Q: What does r2SCAN+rVV10 with HSE06 band edges give for a vacancy on the F sublattice (V_F) in tetragonal SnF4 (I4/mmm) (site 4e at 0 0 0.25)?
A: The emission linewidth at 300 K for hole capture by the 0 charge state is 0.78 eV.